Computed values

compound	symmetry	case	theory	remark	specific surface energy [J/m2]
Ca$_{4}$Ga$_{6}$O$_{12}$(O$_{2}$)	Cmc2$_{1}$	(130)-oriented surface	r2SCAN	perhaps lowered by a distortion	1.2
BeSc2Te4	Pnma	(201) surface	r2SCAN+rVV10	may be polar	0.6
HfZn$_{4}$P$_{4}$(0001) surface	P$\bar{3}$m1	-	r2SCAN+rVV10	-	0.4
CuZnScO$_{3}$(01$\bar{1}$2) surface	R3m	-	r2SCAN	-	1.4
B$_{6}$AsP$_{5}$(130) surface	C222	-	r2SCAN	-	2.0
Ag3VO4	I-42m	(112) surface	r2SCAN	-	0.4
Sc$_{2}$ZrTaReOs$_{3}$(102) surface	Pmm2	-	r2SCAN	-	2.8
Ti$_{3}$Os$_{2}$Cd$_{2}$(001) surface	I4/mmm	-	r2SCAN	-	0.7
ZrCl2	P63/mmc	(0001) surface	r2SCAN+D4	-	0.1
MoCo2Zn	Fm-3m	(331) surface	r2SCAN	-	2.7
Zr$_{3}$Ta$_{2}$BeGa$_{3}$(10$\bar{1}$0) surface	P6$_{3}$/mcm	-	PBEsol	-	2.0
Heusler Ni$_{2}$NbSn(221) surface	-	NSP calculation	r2SCAN	-	1.6
Ca$_{7}$Cu$_{8}$ZnO$_{16}$(112) surface	P4mm	-	r2SCAN	-	1.1
MnFe$_{3}$Si$_{4}$(21$\bar{3}$1) surface	R3	-	r2SCAN	-	2.1
ZrMnFe(013) surface	Imma	-	r2SCAN	-	2.1
BeCdSn$_{2}$P$_{4}$(114) surface	I$\bar{4}$	-	r2SCAN	may be polar	0.8
ThPd$_{6}$Sn(111) surface	Fm$\bar{3}$m	-	r2SCAN	-	1.2
CdZn(NH2)F3	Cmc21	(111) surface	r2SCAN	-	0.5
Ta$_{4}$Co$_{3}$Au$_{2}$(109) surface	I4/mmm	-	r2SCAN	-	2.2
PaOBr$_{3}$(201) surface	C2/m	-	r2SCAN+rVV10	-	0.1
Zr$_{2}$SiAs(10$\bar{1}$2) surface	P6$_{3}$/mmc	-	r2SCAN	-	1.5
FeCo2B	Pnma	(201) surface	r2SCAN	-	2.6
Li$_{7}$AgGa$_{8}$Te$_{16}$(120) surface	P$\bar{4}$	-	r2SCAN	-	0.5
Ni$_{2}$In$_{3}$(10$\bar{1}$0) surface	P$\bar{3}$m1	NSP calculation	r2SCAN	-	1.2
CaYNi2Ga2	P4mm	(001) surface, no spin	r2SCAN	-	0.6
Ti2Fe4BeAl	P4/mmm	(111) surface	r2SCAN	-	2.0
BaPbScTaO$_{6}$(11$\bar{2}$0) surface	R3m	-	r2SCAN	-	1.3
MnFe$_{5}$Si$_{4}$(010) surface	C2/m	-	r2SCAN	-	2.0
Li$_{2}$MgSnSe$_{4}$(100) surface	I$\bar{4}$	-	r2SCAN+rVV10	-	0.6
BaCuGa(110) surface	P2$_{1}$3	-	r2SCAN	-	0.8
AlPoI(100) surface	P2$_{1}$/c	-	r2SCAN+rVV10	-	0.1
RaNbO$_{3}$(110) surface	Pm$\bar{3}$m	-	r2SCAN	-	1.4